First-principles data

Crystal & Symmetry & System & Method & Remark & Result \\
\hline
P21/c monoclinic phase of ZrO$_{2}$ with Ba dopants on 3.12% of cation sites and Mo co-dopants on 3.12% & - & fully relaxed Zr$_{30}$BaMoO$_{64}$ supercell, one special quasi-random structure & r2SCAN+rVV10 & - & volumetric mass density 5.885 g/cc; effective infrared-active mode frequency 332 cm⁻¹ \\
zinc blende GaAs & F$\bar{4}$3m, No. 216 & ($\mathrm{B_{Ga}}$ + $\mathrm{Cu_{Ga}}$) complex, q = 0 & DFT-r2SCAN & such values missed their lab check; the ground state's spin is unsure; one k-point can split like atoms by about 0.3 eV & As 3d E$_{B}$(defective) − E$_{B}$(pristine) in the initial-state picture for an atom 1.1 Å from the defect centre 0.03 eV; ΔE$_{B}$(As 3d) relative to the perfect crystal (initial state, mean of 2 atoms 2.9 Å from the defect centre) 0.15 eV; initial-state As 3d BE shift vs. pristine bulk (one atom at 3.1 Å from the defect center, lower-valued of 2 distinct environments there) -0.40 eV; As 3d BE shift vs. defect-free bulk in the initial-state approximation (single atom 3.1 Å from the defect centre, higher-valued of 2 environments at this distance) -0.01 eV; As 3d E$_{B}$(defective) − E$_{B}$(pristine) in the initial-state picture for an atom 3.9 Å from the defect centre 0.18 eV; As 3d E$_{B}$(defective) − E$_{B}$(pristine) in the initial-state picture for an atom 4.2 Å from the defect centre -0.23 eV \\
aminated monoclinic HfO2(001), with 3.8 bridging NH2 and 3.8 bridging OH per nm² & - & O atom (bonded to O, and to Hf of the surface; accepting an H bond from N) of intact adsorbed O3, coverage 0.95 per nm² & r2SCAN on r2SCAN+rVV10 geometries & the surface is metastable, as it has a lower form; at best metastable, as a reacted form is lower; a bond of the surface opens & ground-state QTAIM charge of O -0.60 e; Bader atomic charge q(O) in the core-hole final state, hole charge counted -0.32 e; gain in QTAIM electron population of the adsorbate due to the core hole (exaggerates the charge transfer) 0.35 \\
bromine-passivated Ge(100)-2×1 surface with one bromine atom on each dimer atom & - & etch step (*Ge)2GeBr2 + HCl(g) → (*Ge)GeBr2Cl + *GeH (HCl breaking the Ge-Ge back bond; once the site has reacted with 1 Br2), simulation cell of 1.28 nm² & HSE06-D3(BJ)//r2SCAN+rVV10 & r2SCAN+rVV10 missed its lab check on barriers; includes the strain of a crowded layer; one ligand starts as a bridge to another atom; other bonds change too & activation energy E$_{a}$ with respect to the adsorbed reactant state 1.30 eV; transition state energy E$_{TS}$ referenced to the free reactants 1.09 eV; backward barrier 1.36 eV; overall energy barrier (largest rise from any state to a later one) 1.30 eV \\